Simulation summary

O vacancy in the interfacial region between Al2O3 and the In-terminated InP(001) substrate, 0.1 Å into the amorphous Al2O3 from interface 1, the upper cation-terminated (001) face of InP against Al2O3
functional: HISS
remark: one site in one model; includes a wider rearrangement of the stack; a lower structure may be missing; the same calculation in HSE06 missed its lab check
ε(+2/0) − E_VBM, InP: 0.58 eV